Simulation summary

Task: estimate the r2SCAN+rVV10 result for AgSbCl₆ (R3̄).
Answer: density 3.70 g cm⁻³, E_hull (compound itself excluded from the hull) 16 meV atom⁻¹ and atomization energy per atom 2.60 eV per atom

Task: estimate the r2SCAN+rVV10 result for Hf₂GaSb₃ (P4̄m2).
Answer: density 10.03 g cm⁻³, E_hull (compound itself excluded from the hull) -34 meV atom⁻¹, atomization energy per atom 4.67 eV per atom and Fermi-level density of states 0.33 per eV per atom

Task: estimate the DFT (r2SCAN) result for Ce2IrN3 (Immm).
Answer: density 10.08 g cm⁻³, atomization energy per atom 6.19 eV per atom and Fermi-level density of states 0.728 per eV per atom

Task: estimate the r2SCAN+rVV10 result for ZnGe₄S₅ (P3m1).
Answer: density 4.20 g cm⁻³, E_hull (compound itself excluded from the hull) 102 meV atom⁻¹ and atomization energy per atom 3.66 eV per atom

Q: What does r2SCAN+rVV10 give for Ba₅Te₄I₄Cl₂ (P4/n)?
A: The density is 5.20 g cm⁻³ and the atomization energy per atom is 3.93 eV per atom.

Q: What does DFT (r2SCAN) give for Cu₃VTe₃S (R3m)?
A: The density is 5.65 g cm⁻³, the E_hull (compound itself excluded from the hull) is 2 meV atom⁻¹ and the atomization energy per atom is 3.67 eV per atom.

Q: What does DFT (r2SCAN) give for ThGa₂ (P6/mmm)?
A: The density is 9.27 g cm⁻³, the atomization energy per atom is 4.61 eV per atom and the Fermi-level density of states is 0.186 per eV per atom.

Q: What does DFT (r2SCAN) give for Sc2CS (P63/mmc)?
A: The density is 3.62 g cm⁻³ and the Fermi-level density of states is 0.014 per eV per atom.

Q: What does r2SCAN+rVV10 give for CaHfS3 (Cmcm)?
A: The density is 4.97 g cm⁻³, the E_hull (compound itself excluded from the hull) is 14 meV atom⁻¹ and the atomization energy per atom is 5.69 eV per atom.

Task: estimate the DFT (r2SCAN) result for HfTaTc (I4mm).
Answer: density 14.39 g cm⁻³, E_hull (compound itself excluded from the hull) 27 meV atom⁻¹, atomization energy per atom 7.24 eV per atom and Fermi-level density of states 0.64 per eV per atom

Task: estimate the DFT (r2SCAN) result for Zn₂GaO₂(BO₃) (Pbam).
Answer: density 5.64 g cm⁻³, E_hull (compound itself excluded from the hull) 35 meV atom⁻¹ and atomization energy per atom 4.94 eV per atom

Q: What does DFT (r2SCAN) give for Ti₂Ir (I4/mmm)?
A: The density is 10.46 g cm⁻³, the E_hull (compound itself excluded from the hull) is -38 meV atom⁻¹, the atomization energy per atom is 6.28 eV per atom and the Fermi-level density of states is 0.38 per eV per atom.

Q: What does DFT (r2SCAN) give for Pd₃HgTl₂ (P6/mmm)?
A: The density is 12.04 g cm⁻³, the E_hull (compound itself excluded from the hull) is 1 meV atom⁻¹, the atomization energy per atom is 3.06 eV per atom and the Fermi-level density of states is 0.37 per eV per atom.

Task: estimate the DFT (r2SCAN) result for KB₅C (Pmc2₁).
Answer: density 2.49 g cm⁻³ and atomization energy per atom 5.81 eV per atom

Task: estimate the DFT (r2SCAN) result for Na₅TiN₃ (P6̄2m).
Answer: density 2.35 g cm⁻³, E_hull (compound itself excluded from the hull) 377 meV atom⁻¹, atomization energy per atom 2.86 eV per atom and Fermi-level density of states 0.27 per eV per atom

Task: estimate the DFT (r2SCAN) result for Pt₇Al (Fm3̄m).
Answer: density 19.20 g cm⁻³, E_hull (compound itself excluded from the hull) 27 meV atom⁻¹, atomization energy per atom 5.77 eV per atom and Fermi-level density of states 1.16 per eV per atom